crystal	symmetry	system	functional	quadrupole coupling eQVzz/h of ²⁷Al [MHz]	net spin on the atom (in its Voronoi cell) [electrons]
alpha-Al2O3	R-3c	interstitial Fe, charge +1, spin 3/2, about Ci symmetry, nucleus: Al with 6 O at 1.83 to 2.03 Å, 2.82 Å from the atom with the most spin, mean of 2 alike	PBEsol on HSE06 geometries	1.81	0.000